HfZrO4 in Pc, Ga on Hf's site next to Ta on Hf's site, polar orthorhombic phase, Hf and Zr in alternate (001) planes, charge -1, spin 1/2, about C1 symmetry, nucleus: Hf with 7 O at 2.04 to 2.26 Å, 3.77 Å from the atom with the most spin by HSE06 (remark: hardly checked against measurements for such a metal; the isotropic part lacks core polarization) → principal component of A(¹⁷⁷Hf) with the smallest absolute value 2.01 MHz, principal component of A(¹⁷⁷Hf) with the second-largest magnitude 2.19 MHz, ¹⁷⁷Hf HFC principal value A_ii (greatest in magnitude) 3.26 MHz
tetragonal (P42/nmc) Hf0.5Zr0.5O2 with Mg on 3.12% of the cation sites and Ta on 6.25% of the cation sites, stress-free, one quasi-random Zr15Hf14Ta2MgO64 cell by PBEsol (remark: the same calculation in r2SCAN+rVV10 missed its lab check; the tetragonal cell is distorted, and is tetragonal only on average; functionals disagree widely) → average low-frequency dielectric constant at constant strain 40.0, smallest eigenvalue of the static ε_r tensor at zero strain change 20.8, intermediate principal value of the clamped static dielectric tensor 43.6, ε_max^S (static, largest principal value) 55.7